Calculated properties

## H2AlCoO4 in Cm
RPA@r2SCAN results
energy of mixing ΔE_mix (reference states: HCoO2 and HAlO2, both in space group Cmc21): 6.463 meV/atom